r²SCAN+rVV10 predicts that a surface Al atom (bonded to 9 Al, and to Cl of the adsorbate; 0.2 Å above the adsorbate-free surface's top heavy atom) beside reacted SiHCl3 (split into Cl2HSi (on Al) and Cl (on Al)) on adsorbate-free Al (111) facet (surface concentration Γ = 0.91 nm⁻²) (remark: other products may be lower) has a length of the shortest aluminum–aluminum bond of 2.78 Å, a maximum Al–Al bond length of 2.94 Å and a r(Al_surf–Cl_ads) of 2.60 Å.